| crystal | space group | case | method | remark | surface energy σ [J m-2] |
|---|---|---|---|---|---|
| RuCoGaGe | F-43m | (110) surface, 6.2 Å film | SevenNet-0 (machine-learned potential) | - | 1.07 |
| MoPt3Pd3 | P63/m | (0001) surface, 11.2 Å film | r2SCAN+rVV10 | - | 2.20 |
| Ag2 In3 Sn2 | C2/m, no. 12 | (100) facet, 8.3 Å thin film | HSE06 | doubtful: it includes the strain energy of another functional's geometry | 0.38 |
| Cd4 Hg1 Te5 | I-4m2, no. 119 | (100) facet, 6.9 Å thin film | HSE06 | - | 0.23 |
| Rh1 V1 | P2/m, no. 10 | (001) facet, 19.5 Å thin film | PET-OMat-S (machine-learned potential) | - | 2.19 |
| Cr1 Rh5 | P-62m, no. 189 | (10-10) facet, 4.0 Å thin film | LDA+SOC | doubtful: it includes the strain energy of another functional's geometry | 3.24 |
| Lu2Te3 | R-3 | (11-20) surface, 14.6 Å film | r2SCAN+SOC | doubtful: it includes the strain energy of another functional's geometry | 0.58 |
| SrMg2Sn2 | P4/nmm | (100) surface, 9.5 Å film | PET-OMAD-S (machine-learned potential) | - | 0.59 |
| La1 N2 O1 Ta1 | Pmc2_1, no. 26 | (110) facet, 9.9 Å thin film | HSE06 | - | 1.72 |
| Cr1 Ni3 Pt1 | C2/m, no. 12 | (100) facet, 12.7 Å thin film | HISS | doubtful: it includes the strain energy of another functional's geometry | 2.02 |
| Cl6 Cs1 Mg1 Tl1 | P312, no. 149 | (11-20) facet, 9.9 Å thin film | LDA | doubtful: it includes the strain energy of another functional's geometry | 0.29 |
| Ba3 Sr1 | P-6m2, no. 187 | (11-20) facet, 8.6 Å thin film | rev-vdW-DF2 | doubtful: it includes the strain energy of another functional's geometry | 0.41 |
| Ti6NO2 | P-31m | (11-20) surface, 5.1 Å film | HSE06 | doubtful: it includes the strain energy of another functional's geometry | 2.77 |
| Ca2 Ni2 Zn1 | Immm, no. 71 | (100) facet, 8.2 Å thin film | LDA | doubtful: it includes the strain energy of another functional's geometry | 1.16 |
| Ta2 W1 | I4/mmm, no. 139 | (001) facet, 19.5 Å thin film | mBEEF | doubtful: it includes the strain energy of another functional's geometry | 2.77 |
| Ge1 Pd1 Y2 | P2_1/m, no. 11 | (010) facet, 12.8 Å thin film | r²SCAN | - | 1.34 |
| Co1 Ga4 Ru2 Sc1 | R-3m, no. 166 | (11-20) facet, 8.5 Å thin film | r2SCAN+rVV10 | doubtful: it includes the strain energy of another functional's geometry | 1.81 |
| Ir2 P2 Y1 | P4/nmm, no. 129 | (100) facet, 4.1 Å thin film | HISS | doubtful: it includes the strain energy of another functional's geometry | 1.64 |
| Ti5PdSb2 | I4/mcm | (101) surface, 11.5 Å film | GGA-PBEsol | - | 1.73 |
| La3 Ni1 Pt2 Sn2 Zn1 | Amm2, no. 38 | (010) facet, 6.5 Å thin film | MACE-MPA-0 (machine-learned potential) | - | 0.88 |
| barium magnesium fluoride | Cmcm, no. 63 | (010) facet, 21.6 Å thin film | r2SCAN-L | doubtful: it includes the strain energy of another functional's geometry | 0.34 |
| Ge1 Hg1 Se1 | Pmn2_1, no. 31 | (100) facet, 11.6 Å thin film | PBEsol+D3(BJ) | doubtful: it includes the strain energy of another functional's geometry | 0.52 |
| Al2 In1 Sb3 | C2, no. 5 | (100) facet, 20.0 Å thin film | SevenNet-l3i5 (machine-learned potential) | - | 0.38 |
| Al3 La3 Rh1 Sn2 | P-62m, no. 189 | (10-10) facet, 6.4 Å thin film | r2SCAN+SOC | doubtful: it includes the strain energy of another functional's geometry | 0.88 |